First-principles data

## amorphous Ga2O3 (a-Ga2O3), Ga atom (bonded to 4 O and 1 H; to 5 O without the defect; 1.81 Å from the defect) at an O vacancy with one H 2.6 Å away (charge -1; as H on metal; the missing O was bonded to 4 Ga; the metals nearest to the vacant site are Ga at 1.5 Å, Ga at 1.8 Å, Ga at 2.3 Å, Ga at 2.3 Å and Ga at 3.3 Å)
DFT-r2SCAN results
remark: not checked against measurements; a learned potential made the glass; metals trap two of the electrons; without the cell's charged background, about 0.2 eV higher per unit of positive charge; with the core hole its sign may differ
initial-state Ga 1s binding-energy shift (relative to its element's mean in the defect-free film): 0.01 eV
initial-state Ga 1s binding-energy shift (relative to the same atom without the defect): -0.07 eV